First-principles data

* SrCoSeO6 in P312, (11-20) surface, 4.9 Å film: DFT (PBEsol) net magnetization 0.33 μ_B/atom
* Ga$_{2}$ZnAuBa in I$\bar{4}$m2, (100) facet, film thickness 4.6 Å: r2SCAN meta-GGA surface energy σ 0.76 J/m2